Simulation summary

Formula  Symmetry  Functional  Result
Bi2NiCe  P4/nmm, tetragonal  r2SCAN+rVV10  net magnetization 0.00 Bohr magnetons per atom
Np2RbCl8  P-1, triclinic  r2SCAN+U  g(EF) 0.45 per eV per atom
AgNiPuO6  P-31c  r2SCAN+U  Ag 4d partial density of states at the Fermi level per eV per Ag atom 0.24; Ni 3d partial density of states at the Fermi level per eV per Ni atom 0.12; Pu 6d partial density of states at the Fermi level per eV per Pu atom 0.007; Pu 5f partial density of states at the Fermi level per eV per Pu atom 0.15; O 2p partial density of states at the Fermi level per eV per O atom 0.10
In2Ni4YCa  Pmm2, orthorhombic  DFT (r2SCAN)  mean atoms-in-molecules (AIM) basin volume for Ca 13.5 Å³; mean atoms-in-molecules (AIM) basin volume for Y 16.0 Å³; mean atoms-in-molecules (AIM) basin volume for Ni 14.7 Å³; mean atoms-in-molecules (AIM) basin volume for In 27.0 Å³